crystal & space group & case & functional & result \\
\hline
pre-perovskite PbTiO$_{3}$ & #87 & +3% equibiaxial strain in (001), other strain components zero & PBE & avg. NN distance r$_{NN}$ 1.936 angstrom; shortest O–X distance (X in the first shell) 1.795 angstrom; maximum first-shell O–neighbour separation r$_{max}$ 1.969 angstrom \\
Ga$_{3}$AlO$_{6}$ & #146 & +4.5% equibiaxial strain in (0001), other strain components zero & PBE & avg. NN distance r$_{NN}$ 1.994 angstrom; shortest Al–X distance (X in the first shell) 1.966 angstrom; maximum first-shell Al–neighbour separation r$_{max}$ 2.038 angstrom \\
ZrPtS$_{2}$Se$_{2}$ & - & ultrathin sheet, +1.5% in-plane biaxial strain & r2SCAN & avg. NN distance r$_{NN}$ 2.476 angstrom; thickness d from the bottommost to the topmost atom 3.118 angstrom; shortest Zr–X distance (X in the first shell) 2.469 angstrom; maximum first-shell Zr–neighbour separation r$_{max}$ 2.851 angstrom \\
Ta$_{3}$SiC$_{4}$ & #215 & applied [001]–[110] shear of +0.75% & PBEsol & avg. NN distance r$_{NN}$ 1.975 angstrom; shortest Ta–X distance (X in the first shell) 2.079 angstrom; maximum first-shell Ta–neighbour separation r$_{max}$ 2.084 angstrom \\
MgZn$_{2}$SSe$_{2}$ & #156 & keeping the CdZn$_{2}$SSe$_{2}$ lattice & r2SCAN & avg. NN distance r$_{NN}$ 2.443 angstrom; mean distance between the magnesium site and the 4 closest atoms 2.511 angstrom \\
IrCo$_{3}$ & #65 & +3% equibiaxial strain in (001), other strain components zero & PBEsol & avg. NN distance r$_{NN}$ 2.561 angstrom; shortest Ir–X distance (X in the first shell) 2.561 angstrom; maximum first-shell Ir–neighbour separation r$_{max}$ 2.608 angstrom \\
Pt3PdGe2Si2 & Pm & +1.6% uniaxial strain along [100], other dimensions held & r2SCAN & avg. NN distance r$_{NN}$ 2.440 angstrom; shortest Pd–X distance (X in the first shell) 2.481 angstrom; maximum first-shell Pd–neighbour separation r$_{max}$ 2.965 angstrom \\
SnSi$_{3}$ & #143 & keeping the GeSi$_{3}$ lattice & PBE & avg. NN distance r$_{NN}$ 2.344 angstrom; mean distance between the tin site and the 4 closest atoms 2.547 angstrom \\
ScTaIn$_{2}$As$_{2}$ & #22 & +2.25% equibiaxial strain in (001), other strain components zero & PBEsol & avg. NN distance r$_{NN}$ 2.809 angstrom; shortest As–X distance (X in the first shell) 2.809 angstrom; maximum first-shell As–neighbour separation r$_{max}$ 3.136 angstrom \\
TaTi$_{2}$C$_{2}$Si & #187 & uniaxial strain ∥ [11-20]: +1.6%, transverse dimensions constant & r2SCAN & avg. NN distance r$_{NN}$ 2.234 angstrom; shortest Si–X distance (X in the first shell) 2.662 angstrom; maximum first-shell Si–neighbour separation r$_{max}$ 2.715 angstrom \\
SnSb$_{2}$Te$_{4}$ & - & ultrathin sheet, +3% in-plane biaxial strain & r2SCAN & avg. NN distance r$_{NN}$ 3.098 angstrom; thickness d from the bottommost to the topmost atom 10.78 angstrom; shortest Sb–X distance (X in the first shell) 3.037 angstrom; maximum first-shell Sb–neighbour separation r$_{max}$ 3.231 angstrom \\
InGa$_{5}$P$_{6}$ & #8 & applied [100]–[001] shear of +1.2% & PBE & avg. NN distance r$_{NN}$ 2.394 angstrom; shortest In–X distance (X in the first shell) 2.512 angstrom; maximum first-shell In–neighbour separation r$_{max}$ 2.549 angstrom \\
Ni$_{3}$Sn$_{2}$Sb$_{2}$ & #8 & -2.4% equibiaxial strain in (001), other strain components zero & PBEsol & avg. NN distance r$_{NN}$ 2.520 angstrom; shortest Ni–X distance (X in the first shell) 2.451 angstrom; maximum first-shell Ni–neighbour separation r$_{max}$ 2.783 angstrom \\
CdZnO2 & R3m & +1% biaxial strain in the (0001) plane, other dimensions held & PBEsol & avg. NN distance r$_{NN}$ 2.025 angstrom; shortest Cd–X distance (X in the first shell) 2.163 angstrom; maximum first-shell Cd–neighbour separation r$_{max}$ 2.195 angstrom \\
HfO2 & P42/nmc & -3.6% biaxial strain in the (001) plane, other dimensions held & PBEsol & avg. NN distance r$_{NN}$ 2.046 angstrom; shortest O–X distance (X in the first shell) 2.046 angstrom; maximum first-shell O–neighbour separation r$_{max}$ 2.571 angstrom \\
SnBi$_{2}$S$_{6}$ & #146 & +2% equibiaxial strain in (0001), other strain components zero & PBE+D3(BJ) & avg. NN distance r$_{NN}$ 2.627 angstrom; shortest S–X distance (X in the first shell) 2.550 angstrom; maximum first-shell S–neighbour separation r$_{max}$ 2.813 angstrom \\